- Li3CuAl2O4F2 (R-3m): r²SCAN electronic permittivity behind the polarons 3.43, static permittivity behind the polarons 9.5, mean energy of the longitudinal polar phonons 83 meV
- anatase titania: r²SCAN electronic permittivity behind the polarons 6.01, static permittivity behind the polarons 47.0, mean energy of the longitudinal polar phonons 97 meV